{"compound": "indium gallium oxide (amorphous, 1 In per 1 Ga)", "system": "In atom (bonded to 6 O; to 5 O without the defect; 3.93 Å from the defect) at an O vacancy (charge +2; the missing O was bonded to 3 In and 1 Ga; nearest metals In at 2.4 Å, In at 2.4 Å, Ga at 2.5 Å, In at 2.6 Å and Ga at 3.1 Å)", "method": "r2SCAN", "remark": "not checked against measurements; a learned potential made the glass; includes a lasting rearrangement of the glass; without the cell's charged background, about 0.2 eV higher per unit of positive charge; with the core hole its sign may differ", "initial-state In 1s binding-energy shift (relative to its element's mean in the defect-free film) [eV]": 0.20, "initial-state In 1s binding-energy shift (relative to the same atom without the defect) [eV]": 0.24}
{"compound": "gas-phase ligand exchange Pt(MeCp)(CH3)3 + Al(C2H5)3 → Pt(C2H5)(MeCp)(CH3)2 + Al(C2H5)2(CH3)", "method": "transition-state theory with Eckart tunneling on PBE0-D3(BJ)//ωB97X-D3(BJ)", "remark": "not checked against measurements; a lower saddle may exist", "log10 of the rate constant in cm³ molecule⁻¹ s⁻¹ (100 °C, high-pressure limit)": -27.0, "log10 of the rate constant in cm³ molecule⁻¹ s⁻¹ (200 °C, high-pressure limit)": -25.0, "log10 of the rate constant in cm³ molecule⁻¹ s⁻¹ (300 °C, high-pressure limit)": -23.6, "log10 of the rate constant in cm³ molecule⁻¹ s⁻¹ (400 °C, high-pressure limit)": -22.6}
{"compound": "amorphous In-Ga-Zn-O (In:Ga:Zn = 1:1:2)", "system": "O atom (bonded to 3 In and 1 Zn; 3.55 Å from the defect) at an O vacancy with one H 3.7 Å away (charge -1; as H on metal; the missing O was bonded to 2 Ga and 1 Zn; the metals nearest to the vacant site are Zn at 1.4 Å, In at 1.9 Å, Zn at 2.3 Å, Ga at 3.0 Å and Zn at 3.3 Å)", "method": "r2SCAN", "remark": "not checked against measurements; a learned potential made the glass; metals trap two of the electrons, and in HSE06 such forms are almost never as stable as charge +1; without the cell's charged background, about 0.2 eV higher per unit of positive charge; with the core hole its sign may differ", "initial-state O 1s binding-energy shift (relative to its element's mean in the defect-free film) [eV]": -0.32, "initial-state O 1s binding-energy shift (relative to the same atom without the defect) [eV]": -0.36}
{"compound": "monoclinic ZrO2", "space_group": "P21/c", "system": "Mg_Zr–Ta_Zr center, charge 0, spin 1/2, about C1 symmetry, nucleus: O with 2 Zr at 2.02 Å and 1 Mg at 2.12 Å, 2.73 Å from the atom with the most spin", "method": "PBEsol on HSE06 geometries", "remark": "this charge is never the stable one", "isotropic ¹⁷O hyperfine coupling a [MHz]": -5.72, "axial ¹⁷O hyperfine coupling b (A∥ = a + 2b) [MHz]": -12.6, "quadrupole coupling eQVzz/h of ¹⁷O [MHz]": 1.40, "net spin on the atom (in its Voronoi cell) [electrons]": 0.081}
{"compound": "subsurface interstitial B under the TiN(100) surface", "system": "1.4 B atoms/nm², most stable site up to 2.15 Å deep", "method": "rev-vdW-DF2", "remark": "this method missed its lab check on pure metals", "absorption energy (B taken from gaseous BH3 minus 3/2 H2, negative if exothermic) [eV]": 2.77, "energy relative to B on the surface [eV]": 2.13}
{"compound": "fragmentation of surface-bound SiH3CH3 into CH3 and SiH3 adsorbates on Si-terminated TaSi2(10-12) after preadsorption of 7.9 × 10¹⁴ Br atoms/cm²", "system": "lateral cell area: 1.53 nm²", "method": "RPBE//rev-vdW-DF2", "remark": "the layer has a lower arrangement that the search missed; the surface itself rearranges; the layer rearranges into a higher form than its reference, and a lower one may exist; may include a further rebuilding of the surface", "energy of the transition state relative to the gas-phase reactant [eV]": 5.05}
{"compound": "orthorhombic NiSi", "space_group": "Pnma", "system": "random distribution of Al on the Si sublattice, 24% of Si sites, equivalent to 12.0 per 100 total lattice sites", "method": "PBEsol", "remark": "a cell changed shape, which a film might not allow", "shortest distance from Al to the nearest Al [Å]": 2.65, "shortest distance from Al to the nearest Si [Å]": 2.58, "shortest distance from Al to the nearest Ni [Å]": 2.31, "shortest distance from Si to the nearest Si [Å]": 2.52, "shortest distance from Si to the nearest Ni [Å]": 2.20, "shortest distance from Ni to the nearest Ni [Å]": 2.47}
{"compound": "the reaction CHNH* → CH* + NH* on Si-terminated HfSi(210) (axes b < c < a)", "method": "optB88-vdW//rev-vdW-DF2", "remark": "the same calculation in rev-vdW-DF2 missed its lab check", "activation barrier from the adsorbed reactant [eV]": 1.01}
{"compound": "θ-Al2O3", "space_group": "C2/m", "system": "interstitial manganese diffusion, path: the lowest for long-range travel along one line, charge +2", "method": "r2SCAN", "remark": "a rival form or path lies close; the supercell may bias an open shell's anisotropy; it may have changed its form; not checked against measurements", "migration barrier at -2% biaxial strain in the (001) plane [eV]": 1.155}
{"compound": "W-site-doped 2H-WS2 (P63/mmc) with an atomic ratio Tc/(W + Tc) of 4.17% (7.7×10²⁰ cm⁻³)", "system": "no SOC, bulk layered, periodic neutral dopants at the undoped r2SCAN+rVV10 lattice constants, mm2 site", "method": "LAK on r2SCAN+rVV10 geometries", "remark": "not checked against measurements; another form is close in energy, and other methods may prefer it; one dopant per cell can't show mixed charge states", "number of free carriers per dopant in the host's bands": 0.00}
{"compound": "hexagonal WC", "space_group": "P-6m2", "system": "interstitial fluorine diffusion, fluorine substitutes for and ejects a lattice carbon atom during migration, along [001], where diffusion is fastest, exposed to HF and H2 at 1 bar each, hypothetical dilute solid solution with no compound formed", "method": "RPBE + harmonic transition-state theory on rescaled r2SCAN geometries and vibrations", "remark": "not checked against measurements; a lower path may have been missed", "log10 of the permeability in atoms/(m s) (100 °C)": -103.2, "log10 of the permeability in atoms/(m s) (400 °C)": -49.2, "log10 of the permeability in atoms/(m s) (800 °C)": -24.1}
{"compound": "aqueous-phase Si-N cleavage by HF + HCl in Si(NH2)(OH)2-NHSiH3 (SiN cluster model)", "system": "1 M pre-complexed etchant, +3 explicit H2O, associative route", "method": "LC-ωPBE-D3(BJ)/SMD//B3LYP-D4", "remark": "this method missed its lab check; in ωB97M-V/SMD it lies below a neighboring minimum, so is no barrier from that side", "Gibbs energy of the second transition state relative to the separated reactants (H transfer, 25 °C) [kJ/mol]": -50.5}